Simulation summary

RPBE//r2SCAN+rVV10 predicts that the ligand transfer F* + SiCl2(CH3)2 → Cl* + SiFCl(CH3)2, which hands Cl to the added Ga atom (originally bonded to 6 F) on GaF3(01-12) with one added GaF3 unit (2.01 nm² cell) (remark: r2SCAN+rVV10 missed its lab check on barriers; a bond has opened before the start, over an unknown barrier; a higher saddle may lie on the way; a more strongly bound state lies off this path; includes a rearrangement after desorption; the barrier may be largely the molecule's release from another site) has an overall energy barrier, desorption included (largest energy rise from any state to any later state) of 1.38 eV.
rev-vdW-DF2 gives an ordered monolayer of the amine C12H27N (R-NH2 → RNH2*, R = dodecyl) on pristine NiAl(110) (packing density 3.46 molecules/nm², 2 per supercell) (remark: this kind of calculation missed its lab check; such changes were mostly too negative) a work function change upon coating of -2.50 eV.